Simulation summary

compound	space group	method	refractive index n (λ = 589 nm)
C₁₆H₈I₂N₂O₂	P2₁/c	r²SCAN+rVV10 shifted to the HSE06 gap	1.30